- vacancy-ordered double perovskite Br6Cs2Te (Fm-3m): r²SCAN minimum optical phonon frequency ω_min at the Γ point (imaginary modes negative) 29.04 cm^-1, one-third of the trace of the high-frequency dielectric tensor 3.704, long-wavelength refractive index n∞ averaged over polarisation directions 1.925, optical birefringence (extraordinary minus ordinary) 0.000
- AlGa3Se4Te2 (Cm): PET-OMAD-S+D3(BJ) (machine-learned potential) minimum optical phonon frequency ω_min at the Γ point (imaginary modes negative) 38.38 cm^-1
- W-Pt compound WPt7 (Fm-3m): HSE minimum optical phonon frequency ω_min at the Γ point (imaginary modes negative) -40.77 cm^-1
- barium titanium ruthenium oxide (Ba4TiRuO8) (Cmmm): MACE-MPA-0 (machine-learned potential) minimum optical phonon frequency ω_min at the Γ point (imaginary modes negative) 74.55 cm^-1
- Zr-Rh-Al compound ZrRhAl (P-62m): PET-OMAD-S (machine-learned potential) minimum optical phonon frequency ω_min at the Γ point (imaginary modes negative) 120.6 cm^-1
- TiVMo2N4 (P3m1): PET-MAD-S 1.6 (machine-learned potential) minimum optical phonon frequency ω_min at the Γ point (imaginary modes negative) 123.7 cm^-1
- Cu-Ag-Ni compound Cu5AgNi2 (I4/mmm): EAM (force field) minimum optical phonon frequency ω_min at the Γ point (imaginary modes negative) 83.48 cm^-1
- Cr-Rh-Cu compound Cr2Rh3Cu (P4/mmm): SevenNet-0 (machine-learned potential) minimum optical phonon frequency ω_min at the Γ point (imaginary modes negative) 80.90 cm^-1
- Bi2Cl8S2Zn3 (C2/m): SevenNet-l3i5+D3(BJ) (machine-learned potential) minimum optical phonon frequency ω_min at the Γ point (imaginary modes negative) -50.46 cm^-1
- C12H16Cl4N2O6Pt (P-1), 2 GPa: PET-MAD-S 1.6+D3(BJ) (machine-learned potential) minimum optical phonon frequency ω_min at the Γ point (imaginary modes negative) 56.85 cm^-1
- C11H15CuCl2N2O2 (P1), 2 GPa: r²SCAN+D3(BJ) minimum optical phonon frequency ω_min at the Γ point (imaginary modes negative) 49.66 cm^-1
- LaGeTaO6 (P42nm): GGA-PBEsol minimum optical phonon frequency ω_min at the Γ point (imaginary modes negative) -55.48 cm^-1, one-third of the trace of the high-frequency dielectric tensor 4.935, long-wavelength refractive index n∞ averaged over polarisation directions 2.221, optical birefringence (extraordinary minus ordinary) 0.027
- iridium ruthenium oxide (IrRuO3) (Pm-3m): MACE-MPA-0 (machine-learned potential) minimum optical phonon frequency ω_min at the Γ point (imaginary modes negative) -353.0 cm^-1
- Ba-Ca-Sn compound BaCa2Sn (Cmcm): MACE-MPA-0 (machine-learned potential) (remark: doubtful: it relaxed to a cell whose proportions differ from the given one's by over 8%) minimum optical phonon frequency ω_min at the Γ point (imaginary modes negative) 44.61 cm^-1
- platinum manganese oxide (PtMnO2) (R-3m): GGA-PBEsol (remark: doubtful) minimum optical phonon frequency ω_min at the Γ point (imaginary modes negative) 151.6 cm^-1
- La4S2SbSi (Imma): SevenNet-0 (machine-learned potential) minimum optical phonon frequency ω_min at the Γ point (imaginary modes negative) 41.88 cm^-1
- La2FeIr4Ga3 (P-4m2): GGA-PBEsol (remark: not the ground state) minimum optical phonon frequency ω_min at the Γ point (imaginary modes negative) 46.90 cm^-1
- As2C2NbZr5 (Amm2): PET-OMat-S (machine-learned potential) minimum optical phonon frequency ω_min at the Γ point (imaginary modes negative) 108.8 cm^-1
- copper silver antimonide (Cu2AgSb) (P4/mmm): HSE minimum optical phonon frequency ω_min at the Γ point (imaginary modes negative) 66.94 cm^-1
- Sr4Pb3O10 (I4/mmm): SevenNet-0 (machine-learned potential) minimum optical phonon frequency ω_min at the Γ point (imaginary modes negative) -101.2 cm^-1
- antifluorite Mg2Pb: GGA-PBEsol minimum optical phonon frequency ω_min at the Γ point (imaginary modes negative) 174.4 cm^-1
- La4PS7 (P-4m2): SevenNet-0 (machine-learned potential) minimum optical phonon frequency ω_min at the Γ point (imaginary modes negative) -216.3 cm^-1
- MgZn3Se4 (P-43m): HISS minimum optical phonon frequency ω_min at the Γ point (imaginary modes negative) 75.94 cm^-1
- Co-Cu-Ga compound Co5CuGa4 (P4/mmm): PET-OMat-S (machine-learned potential) minimum optical phonon frequency ω_min at the Γ point (imaginary modes negative) 77.40 cm^-1
- I2OTh (R3m): rev-vdW-DF2 minimum optical phonon frequency ω_min at the Γ point (imaginary modes negative) 69.31 cm^-1
- manganese lead germanide (Mn3PbGe2) (P6/mmm): SevenNet-0 (machine-learned potential) minimum optical phonon frequency ω_min at the Γ point (imaginary modes negative) 32.54 cm^-1
- SSeSnZn (Pmmn): GGA-PBEsol minimum optical phonon frequency ω_min at the Γ point (imaginary modes negative) -80.81 cm^-1
- Eu-Cu-Ga compound EuCu2Ga2 (P4/nmm): r²SCAN minimum optical phonon frequency ω_min at the Γ point (imaginary modes negative) 42.60 cm^-1
- PSb2Sr3 (P-62m): MACE-MPA-0 (machine-learned potential) minimum optical phonon frequency ω_min at the Γ point (imaginary modes negative) 61.39 cm^-1
- GeS6Sn2 (P-3m1): rev-vdW-DF2 minimum optical phonon frequency ω_min at the Γ point (imaginary modes negative) 20.40 cm^-1
- Au4Ga3Sb3 (P3m1): PET-OMAD-S (machine-learned potential) minimum optical phonon frequency ω_min at the Γ point (imaginary modes negative) 13.92 cm^-1
- hafnium ruthenium titanium nitride (HfRu2TiN2) (Pm): SevenNet-l3i5 (machine-learned potential) minimum optical phonon frequency ω_min at the Γ point (imaginary modes negative) 85.12 cm^-1